Calculated properties

Calculations on Fe on Ga's site next to Zr on Ga's site in β-Ga2O3 in C2/m (charge +1, spin 5/2, on the Ga site with 6 O at a mean 2.00 Å and the Ga site with 6 O at a mean 2.00 Å, about C1 symmetry) with HSE06 yield a net spin magnetization summed over all Fe sites of 4.30 electrons, a net spin magnetization summed over all Ga sites of 0.03 electrons, a net spin magnetization summed over all O sites of 0.66 electrons and a net spin magnetization summed over all Zr sites of 0.00 electrons.
Calculations on the Fe–Sc complex (Fe_{Ga}–Sc_{Ga}) in wurtzite gallium mononitride in P6₃mc (spin-2 center in the +1 charge state, symmetry close to C1) with DD-PBE0 on HSE06 geometries yield a net spin magnetization summed over all Fe sites of 3.61 electrons, a net spin magnetization summed over all Ga sites of 0.13 electrons, a net spin magnetization summed over all N sites of 0.26 electrons and a net spin magnetization summed over all Sc sites of 0.00 electrons.